{"formula": "H/Si(110) at a coverage of one H on every top-layer Si atom", "case": "etch step (*Si)(*SiH)2SiCl + HCl(g) → (*Si)(*SiH)SiCl2 + *SiH2 (HCl breaking the Si-Si chain bond), simulation box with 1.25 nm² in-plane area", "xc": "r2SCAN+rVV10", "change in zero-point energy from the adsorbed reactant to the transition state [eV]": -0.03, "ZPE(TS) − ZPE(separated reactants) [eV]": 0.00, "ZPE correction to E_ads (before reaction) [eV]": 0.03, "zero-point vibrational energy (ZPVE) contribution to the reaction energy from isolated reactants to product [eV]": 0.07}
{"formula": "hydroxylated α-cristobalite SiO2(101) with 4.9 single silanols per nm²", "case": "reaction O-SiMe2(NMe2)* → O-SiHMe2* + MeN=CH2 (β-hydride elimination; following O-H* + SiMe2(NMe2)2 → O-SiMe2(NMe2)* + HNMe2; the grafted Si is bonded to one O of the surface), slab model with a 1.63 nm² lateral cell", "xc": "r2SCAN+rVV10", "ZPVE correction to the activation barrier [eV]": -0.17, "zero-point vibrational energy (ZPVE) correction to the reaction energy for forming the separated products [eV]": -0.20}
{"formula": "chlorine-passivated silicon (001) surface with 2×1 periodicity", "case": "reaction GeH2(g) + Cl* → GeH2Cl* (insertion in a surface bond) at a surface Ge atom next to Si, slab model with a 2.36 nm² lateral cell", "xc": "r2SCAN+rVV10", "difference in zero-point energy between the transition state and the adsorbed state [eV]": -0.01, "ΔZPE of the transition state relative to the separated reactants [eV]": 0.10, "ΔZPE_ads before reaction [eV]": 0.11, "zero-point correction to ΔE_rxn, from the separated reactants to the product [eV]": 0.16}